Simulation summary

| Formula | Case | Theory | Nearest-neighbour Ni–O distance, charge state +2 [Å] | off-centre displacement of the Ni atom at charge +2 [Å] | Nearest-neighbour Ni–O distance, charge state +1 [Å] | off-centre displacement of the Ni atom at charge +1 [Å] | Nearest-neighbour Ni–O distance, charge state -1 [Å] | off-centre displacement of the Ni atom at charge -1 [Å] |
|---|---|---|---|---|---|---|---|---|
| tetragonal GeO₂ | substitutional Ni impurity at the Ge site | DD-RSH-CAM | 1.84 | 0.31 | 1.92 | 0.00 | 1.94 | 0.00 |